First-principles data

optB88-vdW run on In2TlNaC2 in P-6m2 finished: DOS within ~0.4 eV of EF = 0.250 states/eV per atom
PBE run on AlGaAs2 (100) in C2, 14.2 Å thick finished: EA = 4.2 eV
MACE-MPA-0 (machine-learned potential) run on CuRb3O2 in P2_1/c, cesium substituting for rubidium (site 2 of 3), 1 out of 12 finished: ΔE_sub = 0.0 eV
r²SCAN run on WMoP2O10 in P4mm finished: cell volume per atom = 11 Å^3/atom